Simulation summary

| compound | space group | system | functional | remark | result | observed |
|---|---|---|---|---|---|---|
| Ag3ZrNbS5 | Cm | - | r2SCAN+rVV10 | - | crystallographic density Dx 5.52 g/cc; energy relative to the most stable decomposition products 108 meV atom⁻¹; cohesive energy (E_coh) 4.61 eV/atom; Fermi-level density of states 0.14 per eV per atom | - |
| Pd3TiSi3 | Pnma, No. 62 | - | DFT-r2SCAN | - | largest local moment 0.47 Bohr magnetons; magnetic polarization J 0.00 T; modulus of the electron spin polarization P(EF) 0.00 %; magnetic energy difference ΔE = E_other − EFM (lowest-energy other order) -6 meV per magnetic atom | - |
| Ru2LuSi2 | I4/mmm, No. 139 | (105) face | DFT-r2SCAN | - | work function 3.91 eV | - |
| Ni-diopside (NiCaSi2O6) | - | - | r2SCAN+U | - | formation energy per atom -2.88 eV/atom | - |
| GeW2O7 | P-1, No. 2 | - | r2SCAN+U+rVV10 | - | formation energy per atom -2.02 eV/atom | - |
| Sn2BaAsN | C2221, No. 20 | - | DFT-r2SCAN | - | net magnetic moment μ 0.00 μB/atom | - |
| CaBa2Ge2 | Pnma, No. 62 | - | DFT-r2SCAN | - | average volume per atom 33.3 A^3/atom | - |
| MoN2 | P-6m2, No. 187 | - | DFT-HSE06 | - | computed smallest direct gap 1.76 eV | - |
| Tc3La2O9 | P-3c1, No. 165 | - | DFT-HSE06 | - | computed bandgap 2.74 eV | - |
| VSb3S6 | Pmn21, No. 31 | - | r2SCAN+rVV10 | - | formation energy per atom -0.52 eV/atom | - |
| CsScGeI6 | F-43m | - | DFT-HSE06 | - | computed smallest direct gap 2.73 eV; bandgap calculated with spin–orbit coupling (SOC) 2.36 eV | - |
| Cu3Si2Bi3 | P21/c | - | r2SCAN+rVV10 | - | net magnetic moment μ 0.00 μB/atom | - |
| Ti4BN2 | Cmcm, No. 63 | (023) face | DFT-r2SCAN | - | work function 3.61 eV | - |
| K2NbSe3 | P63/mcm | - | r2SCAN+rVV10 | - | average volume per atom 27.1 A^3/atom | - |
| C3HBN | P-3m1, No. 164 | - | DFT-HSE06 | - | computed smallest direct gap 0.06 eV | - |
| BiY3O6 | Pca21, No. 29 | - | r2SCAN+rVV10 | - | computed bandgap 2.80 eV | - |
| VTiO2 | P63/mmc, No. 194 | - | DFT-HSE06 | - | formation energy per atom -2.48 eV/atom | - |
| orthorhombic GeS2 | Fdd2, No. 43 | - | r2SCAN+rVV10 | - | formation energy per atom -0.39 eV/atom | GeS2 (phase not stated): formation enthalpy -125.4 kJ/mol (298 K) |
| NbY2S5 | P-1, No. 2 | - | r2SCAN+rVV10 | - | crystallographic density Dx 4.25 g/cc; energy relative to the most stable decomposition products 73 meV atom⁻¹; cohesive energy (E_coh) 5.76 eV/atom; Fermi-level density of states 0.19 per eV per atom | - |
| Zn2MgP2 | P-3m1, No. 164 | - | LAK | - | net magnetic moment μ 0.00 μB/atom | - |
| YCo2NiZn2 | Cmmm | - | r2SCAN, by a search for non-collinear orders | - | M_tot (noncollinear) 0.00 μB per formula unit | - |
| AlYB4 | P4/mmm, No. 123 | (111) face | DFT-r2SCAN | - | work function 3.75 eV | - |
| Co3NiCu6 | R3m | double counting: fixed, bands: pbesol, kelvin: 600 | PBEsol+DMFT at 600 K with a fixed double counting, paramagnetic | - | DMFT gap in the paramagnetic phase 0.0 eV; m*/m_band (DMFT) 2.30; DMFT electronic specific heat coefficient per formula unit 97.0 mJ/(mol K²); largest long-lived local moment along one axis in paramagnetic DMFT 1.00 Bohr magnetons; highest DMFT-calculated instantaneous local moment along the quantization axis 1.65 Bohr magnetons | - |
| SnMn2NdSi | I4mm, No. 107 | - | DFT-r2SCAN | 4f moments left out | net magnetic moment μ 0.00 μB/atom | - |
| NiBi6Ca5O12Cl6 | Amm2, No. 38 | - | DFT-r2SCAN | - | average volume per atom 18.5 A^3/atom | - |
| Fe6MnCo3ZnGeO16 | Cm, No. 8 | - | r2SCAN+U | - | formation energy per atom -1.65 eV/atom | - |
| MnCrTi2 | Fm-3m, No. 225 | (100) face | DFT-r2SCAN | - | surface energy σ 1.86 J m-2 | - |
| Ta10NiCu8F60 | Im-3m, No. 229 | - | r2SCAN+U | - | average volume per atom 33.4 A^3/atom | - |
| Be3Cr | Pm-3m, No. 221 | - | DFT-r2SCAN | - | computed bandgap 0.00 eV | - |
| BaAlRhO4 | R-3m | - | DFT-r2SCAN | - | formation energy per atom -2.33 eV/atom | - |
| Ni5Sc3La2 | Cmcm, No. 63 | - | DFT-r2SCAN | - | crystallographic density Dx 6.27 g/cc; energy relative to the most stable decomposition products 60 meV atom⁻¹; cohesive energy (E_coh) 4.66 eV/atom; Fermi-level density of states 0.80 per eV per atom | - |
| Cu2WBa | R-3m, No. 166 | - | DFT-r2SCAN | the magnetic order is undecided | net magnetic moment μ 0.09 μB/atom | - |